Simulation summary

CsTmS2 (R-3m) (-1% biaxial strain in the (0001) plane) was studied in DFT (PBEsol) (remark: doubtful: the reference from which the result counts may be unsound), where its E(ε) − E(0) equals -6.981 meV/atom.
Within MACE-MPA-0 (machine-learned potential), ordered In0.75Ga0.25As0.75P0.25 (P4/mmm) (+2.4% biaxial strain in the (001) plane) is found to have an E(ε) − E(0) of 10.25 meV/atom and a mean in-plane stress σ_∥ (positive = tensile) of 2.932 GPa.
Pb2CdSnS4 (P4mm) (+1.5% biaxial strain in the (001) plane, other dimensions held) was studied in DFT (PBEsol), where its E(ε) − E(0) equals 4.530 meV/atom and its mean in-plane stress σ_∥ (positive = tensile) equals 2.114 GPa.
Within DFT (PBEsol), Hg2Mg5S4Se3 (R3m) (+4.5% biaxial strain in the (11-20) plane, other dimensions held) is found to have an E(ε) − E(0) of 33.97 meV/atom and a mean in-plane stress σ_∥ (positive = tensile) of 4.507 GPa.
AgCs3K2Sb2 (R-3m) (-1.2% biaxial strain in the (10-10) plane) was studied in DFT (PBEsol), where its E(ε) − E(0) equals 1.334 meV/atom and its mean in-plane stress σ_∥ (positive = tensile) equals -0.435 GPa.
Within PET-OMAD-S (machine-learned potential), In6O12W (R-3) (+1.2% uniaxial strain along [0001]) is found to have an E(ε) − E(0) of 1.034 meV/atom and a uniaxial tensile stress (negative in compression) of 2.216 GPa.
Within rVV10, C6H8N10O10 (P-1) (-0.8% biaxial strain in the (010) plane) is found to have an E(ε) − E(0) of 0.149 meV/atom and a mean in-plane stress σ_∥ (positive = tensile) of -0.349 GPa.
Within DFT (PBEsol), spinel titanium disulfide (-1.6% uniaxial strain along [001]) is found to have an E(ε) − E(0) of 1.040 meV/atom and a uniaxial tensile stress (negative in compression) of -0.934 GPa.